manganese palladium germanide (Mn2Pd3Ge) (space group P-3m1), pressure: 6 GPa by HSE06 -> polycrystalline transverse sound velocity 2.006 km/s, Debye temperature from elastic constants 276.2 K
Gd-Pd-Sn compound GdPdSn (space group P-62m) by PBEsol -> polycrystalline transverse sound velocity 2.174 km/s, Debye temperature from elastic constants 260.2 K
titanium niobium chromium nitride (Ti2Nb2CrN5) (space group R3m) by MACE-MPA-0 (machine-learned potential) -> polycrystalline transverse sound velocity 4.161 km/s, Debye temperature from elastic constants 645.9 K
lithium zirconium cobalt silicide (LiZrCoSi) (space group P-43m) by MACE-MPA-0 (machine-learned potential) -> polycrystalline transverse sound velocity 3.199 km/s, Debye temperature from elastic constants 448.1 K
gold nickel antimonide (Au5NiSb) (space group P4/mmm) by PBEsol (remark: doubtful) -> polycrystalline transverse sound velocity 1.339 km/s, Debye temperature from elastic constants 171.6 K
Nb-Ag compound NbAg2 (space group Immm) by PBEsol -> polycrystalline transverse sound velocity 1.875 km/s, Debye temperature from elastic constants 247.2 K
Ca-Mg-Zn-Cu compound CaMg5ZnCu (space group C2/c) by MACE-MPA-0 (machine-learned potential) -> polycrystalline transverse sound velocity 2.384 km/s, Debye temperature from elastic constants 280.8 K
Ge2Bi2Te5 (space group P1), P1 site ordering, fraction of unlike pairs = 61% by PET-OMat-S (machine-learned potential) -> polycrystalline transverse sound velocity 1.421 km/s, Debye temperature from elastic constants 144.5 K
C6H28N6S6Pb2 (space group P-1) by r²SCAN (remark: doubtful: the cell isn't fully relaxed) -> polycrystalline transverse sound velocity 1.567 km/s, Debye temperature from elastic constants 231.9 K
MoSi3C4 (space group Fmm2), atomic ordering with Amm2 symmetry by MACE-MPA-0 (machine-learned potential) -> polycrystalline transverse sound velocity 4.559 km/s, Debye temperature from elastic constants 673.7 K
Pt-Ni-Cu compound PtNi3Cu2 (space group P-3m1) by PBEsol -> polycrystalline transverse sound velocity 2.670 km/s, Debye temperature from elastic constants 394.3 K
MoPt2-type VPt2 by PBEsol -> polycrystalline transverse sound velocity 2.787 km/s, Debye temperature from elastic constants 382.6 K
Li2HgSnS2Se2 (space group Fmm2) by LDA -> polycrystalline transverse sound velocity 1.686 km/s, Debye temperature from elastic constants 197.8 K
Cr-Rh compound Cr5Rh (space group P4/mmm) by r²SCAN (remark: doubtful) -> polycrystalline transverse sound velocity 3.642 km/s, Debye temperature from elastic constants 505.4 K
potassium nickel cobalt hydride (K2NiCoH6) (space group P-3m1) by r²SCAN -> polycrystalline transverse sound velocity 2.622 km/s, Debye temperature from elastic constants 375.5 K
Ga3PAsSb (space group P3m1), P3m1 site ordering, fraction of unlike pairs = 25% by PET-MAD-S 1.6 (machine-learned potential) -> polycrystalline transverse sound velocity 2.743 km/s, Debye temperature from elastic constants 314.6 K
gallium orthoniobate (space group Cmmm) by PBEsol -> polycrystalline transverse sound velocity 4.112 km/s, Debye temperature from elastic constants 616.3 K
Al7PAs4Sb2 (space group R3m) by r²SCAN -> polycrystalline transverse sound velocity 3.319 km/s, Debye temperature from elastic constants 378.9 K
plutonium silicide (PuSi3) (space group P4/mmm) by PBEsol -> polycrystalline transverse sound velocity 3.299 km/s, Debye temperature from elastic constants 431.9 K
barium yttrium sodium telluride (BaYNaTe3) (space group Cmcm) by PBEsol -> polycrystalline transverse sound velocity 1.839 km/s, Debye temperature from elastic constants 190.7 K
CdSbTe2Cl (space group C2/m) by r²SCAN -> polycrystalline transverse sound velocity 1.516 km/s, Debye temperature from elastic constants 158.4 K
L21 VCo2Sn by r²SCAN -> polycrystalline transverse sound velocity 2.721 km/s, Debye temperature from elastic constants 383.8 K
magnesium aluminum selenide (MgAl2Se4) (space group Aem2) by MACE-MPA-0 (machine-learned potential) -> polycrystalline transverse sound velocity 2.391 km/s, Debye temperature from elastic constants 266.8 K
manganese niobium gallium carbide (MnNbGaC) (space group P-6m2) by r²SCAN -> polycrystalline transverse sound velocity 3.789 km/s, Debye temperature from elastic constants 526.9 K